First-principles data

initially bare Rh(111), after adsorbing 5.4 N per nm², removal of one surface atom as Rh(g), 0.75 nm² cell | rev-vdW-DF2//r2SCAN+rVV10 (remark: not checked against measurements; an upper bound; r2SCAN+rVV10's magnetism here may be an artefact) | energy required for removal at the least strongly held site found, any ligands being taken from the surface 7.07 eV
TiO2 (titanium dioxide) [P42/mnm], rutile-type structure, uniaxial tension along [001], other stresses relaxed | PBEsol (remark: not checked against measurements; in r2SCAN an instability sets in before the peak) | nominal tensile strain at the stress maximum 37.5 %
diamond cubic Si [Fd-3m], Ag on Si's site, charge +1, spin 1, about Cs symmetry, nucleus: Si with 4 Si at 2.35 to 2.36 Å, 3.75 Å from the atom with the most spin, mean of 2 alike | HSE06 (remark: the ground state is unsure; the isotropic part lacks core polarization) | ²⁹Si Fermi contact term -9.50 MHz | ²⁹Si anisotropic hyperfine parameter b (with A∥ = a + 2b) -2.47 MHz
Bi_4 cluster on the clean InP(110) surface, energetically best mounded or standing shape | r2SCAN+rVV10 | shortest intracluster Bi–Bi distance 3.01 angstrom | d_min(P_surf) 2.59 angstrom | Bader net charge on the supported cluster (positive = electron-deficient) 0.32 e | total Hirshfeld spin moment of the cluster 0.0 μ_B | cluster–substrate binding energy excluding the relaxation of the detached cluster (positive = bound) 4.38 eV
amorphous In-Zn oxide (In:Zn = 2:1), O atom (bonded to 4 In at 2.15 to 2.22 Å), defect-free, quenched sample 7 | r2SCAN (remark: such values missed their lab check; a learned potential made the glass; the sign means little, as η is near 1) | ¹⁷O QCC (C_Q) -1.20 MHz | electric-field-gradient (EFG) asymmetry η 0.95
Co (cobalt) [Fm-3m], isolated [111] wire in vacuum, 0.47 nm in diameter,, 10 atoms per unit cell | PBEsol (remark: partly reconstructed from the ideal cut; a lower magnetic state may have been missed) | electronic density of states at the Fermi energy, N(E_F) 0.873 states/(eV atom)
amorphous Ga-Zn-O with Ga:Zn = 1:1, O atom (bonded to 2 Ga and 2 Zn; to 2 Ga and 1 Zn without the defect; 3.73 Å from the defect) at an O vacancy (charge +2; the missing O was bonded to 1 Ga and 3 Zn; nearest metals Ga at 2.1 Å, Zn at 2.7 Å, Zn at 2.8 Å, Zn at 2.9 Å and Ga at 3.2 Å) | LAK on r2SCAN geometries (remark: such values missed their lab check; a learned potential made the glass; includes a lasting rearrangement of the glass) | ¹⁷O QCC (C_Q) -2.59 MHz
Al7BN8 [Cm], Ni atom occupying an Al lattice site, chemically ordered alloy, 4b position with a first shell of 4 N at a mean radius of 1.90 Å, growth most favourable to this defect, μ − μ_element = 0 eV for Ni and -2.23 eV for Al | r2SCAN with HSE06 band edges (remark: the host itself is unstable; the chemical potentials are unsure; an unsure finite-size correction; not checked against measurements) | E_f(q = +3, E_F = E_VBM) -0.04 eV | E_f(q = -3, E_F = E_VBM) 13.52 eV
amorphous In-Zn oxide (In:Zn = 1:2), In atom (bonded to 6 O at 2.08 to 2.31 Å), defect-free, quenched sample 6 | r2SCAN (remark: such values missed their lab check, which had only other elements; a learned potential made the glass) | ¹¹⁵In quadrupole coupling C_Q (eQV_zz/h) -200 MHz | electric-field-gradient (EFG) asymmetry η 0.86
α-cristobalite SiO2(101) slab bearing 4.9 single silanols (≡Si-OH) per square nanometer of surface, band of the umbrella of CH3 bonded to N (one mode per cell) at the reacting site before the step O-Hf(C5H5)(NMe2)(OH)* + H2O → O-Hf(C5H5)(OH)2* + HNMe2 (earlier: HfCp(NMe2)3 binds at O-H and loses NMe2 as HNMe2, then H2O replaces the grafted group's NMe2 with OH, releasing HNMe2), 1.6 nm² supercell | rev-vdW-DF2 (remark: not checked against measurements) | IR intensity per cell from the dynamic dipole normal to the surface 0.0 km/mol
reaction MoO2(acac)2* → MoO2(CH3C(O)CHC(CH2)O)(acac)* + H* on Mo(321) precovered with 1.2 acac per nm², 1.67 nm² cell, acac: acetylacetonate | RPBE//rev-vdW-DF2 (remark: the clean surface was searched harder than the layer; it binds differently on the clean surface) | change in apparent activation energy relative to the clean surface, both measured from the gas phase 1.09 eV
RhAl (rhodium aluminide) [Pm-3m], I interstitial, energetically preferred site, I surrounded by 2 Al and 4 Rh, off-site Al host atoms, with respect to the isolated I2 molecule | r2SCAN+rVV10 on rescaled r2SCAN geometries (remark: not checked against measurements; the small cell strains the interstitial, raising its energy) | E_sol (no ZPE) 12.49 eV | solution energy E_sol with r²SCAN ZPE 12.52 eV
zinc blende gallium arsenide [F-43m], As antisite on the Ga site next to a Te atom occupying an As lattice site, charge 0, spin 1/2, about C3v symmetry, nucleus: As with 4 Ga at 2.44 to 2.45 Å, 5.53 Å from the atom with the most spin, mean of 3 alike | r2SCAN on HSE06 geometries (remark: the isotropic part lacks core polarization; in a test radical the isotropic part was over 25% off the all-electron value) | isotropic part of the ⁷⁵As hyperfine interaction 52.9 MHz | axial hyperfine interaction parameter b for ⁷⁵As (where A∥ = a + 2b) 3.83 MHz
amorphous In-Ga-Zn oxide (In:Ga:Zn = 1:3:6), O atom (neighbours Zn at 1.94 Å (which has 3 O), Ga at 1.94 Å (4 O), Ga at 1.97 Å (4 O), Zn at 2.37 Å (4 O); 2.0 Å from the defect) at an O vacancy (charge +2; the missing O was bonded to 2 Ga and 1 Zn; nearest metals Ga at 1.6 Å, Ga at 2.0 Å, Zn at 2.4 Å, Ga at 3.3 Å and Zn at 3.3 Å) | r2SCAN with half a core hole (remark: such values missed their lab check; a learned potential made the glass; includes a lasting rearrangement of the glass) | O K-edge XANES onset shift (same atom, with defect minus without) 0.00 eV | shift in the center of gravity of the O K-edge absorption relative to the same atom without the defect -0.76 eV
rutile tin dioxide, In atom occupying a Sn lattice site next to an In atom occupying a Sn lattice site, charge +1, spin 3/2, about C1 symmetry, nucleus: Sn with 6 O at 2.01 to 2.16 Å, 5.17 Å from the atom with the most spin | DD-PBE0 on HSE06 geometries (remark: a lower, rearranged state exists; a state with opposed spins is lower; the ground state is unsure) | spin-up minus spin-down electron count in the atom's Voronoi cell -0.006 electrons
supported Bi_3 cluster on bare β-phase Si3N4(0001), putative global minimum, unreacted with the surface | PBEsol (remark: the same calculation in r2SCAN+rVV10 missed its lab check; the surface is metastable, as it has a lower form) | energy gain per atom on clustering of isolated adatoms (positive if clustering is favourable) 0.77 eV | adatom detachment energy (one atom, final state an isolated adatom) 1.07 eV | binding energy per atom relative to free atoms (positive = bound) 3.85 eV
2H-aluminum nitride, C atom occupying a N lattice site next to a C atom occupying a N lattice site, charge +1, spin 1/2, about Cs symmetry, nucleus: Al with 3 N at 1.86 to 1.91 Å and 1 C at 2.16 Å, 2.16 Å from the atom with the most spin, mean of 2 alike | HSE06 (remark: this charge is never the stable one; the isotropic part lacks core polarization) | smallest-magnitude principal value of the ²⁷Al hyperfine tensor 61.9 MHz | intermediate-magnitude principal value of the ²⁷Al hyperfine tensor 62.5 MHz | principal ²⁷Al hyperfine coupling of largest magnitude 89.8 MHz
F–H bond cleavage in HF* on Si-terminated tetragonal WSi2(112) precovered to 16.9 F per nm², 1.24 nm² surface supercell | r2SCAN+rVV10//rev-vdW-DF2 (remark: the same calculation in rev-vdW-DF2 missed its lab check on clean surfaces' barriers; the layer has a lower arrangement that the search missed; the surface itself rearranges; may include a further rebuilding of the surface) | saddle-point energy with respect to the gaseous reactant 0.41 eV | change in apparent activation energy relative to the clean surface, both measured from the gas phase 0.42 eV
gaseous FeBr(CO)2, name: bromodicarbonyliron | binary-encounter-Bethe (BEB) theory on G0W0 levels//ωB97X-D3(BJ) (remark: not checked against measurements; a ground state's spin is unsure) | total electron-impact ionization cross section at 8 eV 0.00268 Å² | total electron-impact ionization cross section at 10 eV 0.275 Å² | total electron-impact ionization cross section at 12 eV 1.26 Å² | total electron-impact ionization cross section at 15 eV 2.81 Å² | total electron-impact ionization cross section at 20 eV 5.28 Å² | total electron-impact ionization cross section at 30 eV 9.33 Å²
MoC [P-6m2], Cr migration by the vacancy mechanism, on Mo's site, paired with a vacancy of Mo | r2SCAN (remark: not checked against measurements; activation energies built on it missed their lab check) | activation energy for migration within the (001) plane 2.94 eV | upper limit on the migration energy for diffusion in all three dimensions 3.35 eV | E_saddle,max (solute hops) − E_min (solute–vacancy pair) 2.39 eV
aqueous cleavage of the Si-O bond of Si(OSiH3)3-OH (a cluster model of SiO2) by OH⁻ with N(CH3)4⁺, associative route in 1 M pre-associated etchant with 3 extra explicit solvent waters | ωB97M-V/SMD//B3LYP-D4 (remark: this method missed its lab check) | ΔG‡ at 25 °C (maximum rise in G from the reactants or any prior minimum) 64.5 kJ mol⁻¹ | log10 of the pseudo-first-order Eyring rate constant per bond in s⁻¹ at 25 °C and 1 mol/L preassociated etchant 1.5
O vacancy near the interface of HfO2/SiO2 on Si(001) (model 2), 1.1 Å into amorphous HfO2 from interface 3 (the second SiO2/HfO2 interface), site bonded to 2 Hf + 1 Si | r2SCAN (remark: one site in one model; includes a wider rearrangement of the stack; not converged with the cell's size; a lower structure may be missing; the same calculation in HSE06 missed its lab check) | disproportionation energy U_eff for 2 D^q → D^(q+1) + D^(q−1), q = +1 -1.90 eV
polar orthorhombic (Pca21) HfO2 with Tb on 12.5% of the cation sites and compensating vacancies on 3.12% of the O sites, stress-free, one quasi-random Hf28Tb4O62 cell, lowest unconstrained path found for polarization reversal in 32 formula units | r2SCAN+rVV10 (remark: not checked against measurements; its saddle is one of uniform reversal) | energy barrier to polarisation reversal, ΔE_b 38.7 meV per formula unit
amorphous In-Ga-O with In:Ga = 2:1, Ga atom (bonded to 4 O; to 5 O without the defect; 2.11 Å from the defect) at an O vacancy holding two H (charge +2; as one H on metal and a hydroxyl; the missing O was bonded to 1 In and 2 Ga; nearest metals Ga at 2.0 Å, Ga at 2.1 Å, In at 2.4 Å, In at 3.0 Å and Ga at 3.7 Å) | r2SCAN (remark: not checked against measurements; a learned potential made the glass; without the cell's charged background, about 0.2 eV higher per unit of positive charge; with the core hole its sign may differ) | initial-state Ga 1s binding energy relative to the average for gallium in the defect-free film 0.50 eV | initial-state gallium 1s core-electron binding energy minus that of the same atom without the defect 0.51 eV